## zinc-blende ZnS [F-43m], vacancy of S next to a vacancy of S, in its lowest form at each charge
HSE06 results
remark: not checked against measurements
ΔE^f (q = 0, hydrostatic, ΔV/V_0 = -1.5%): -227 meV
ΔE^f (q = 0, hydrostatic, ΔV/V_0 = +1.5%): 178 meV
E_f(ε) − E_f(0) for charge state q = 0, biaxial strain ε = +2% in the (001) plane, most favorable orientation: 167 meV
formation energy at +1% strain under [110] uniaxial stress relative to the unstrained crystal, charge state 0, energetically most favourable orientation: 20 meV

## gas-phase dissociation InEtCl2 → InEtCl + Cl
CCSD(T)//ωB97X-D3(BJ) results
remark: not checked against measurements
BDE at 0 K: 3.89 eV

## dititanium nitride (Ti2N) [P42/mnm], neutral titanium-site vacancy (VTi), chemical potentials bounded by the elemental phases or spontaneous vacancy formation, competing compounds not considered
PBEsol on r2SCAN geometries results
remark: not checked against measurements
energy of formation at Ti-rich chemical potentials: 4.10 eV
energy of formation at N-rich chemical potentials: 1.89 eV

## mono-H-terminated Si(100)-(2×1) (one H bonded to each dimer atom), etch step (*Si)Si(OH)3 + H2O(g) → *SiH + Si(OH)4(g) (H2O breaking the last Si-Si back bond; once the site has reacted with 2 H2O), 1.18 nm² slab cell
transition-state theory on RPBE//r2SCAN+rVV10 results
remark: r2SCAN+rVV10 missed its lab check on barriers; a higher saddle may lie on the way
log10 of the rate of passing over the activation barrier in s⁻¹ per available site, gas reactant at 1 Torr, 25 °C: -21.0
log10 of the rate of passing over the activation barrier in s⁻¹ per available site, gas reactant at 1 Torr, 250 °C: -11.2
log10 of the rate of passing over the activation barrier in s⁻¹ per available site, gas reactant at 1 Torr, 600 °C: -5.9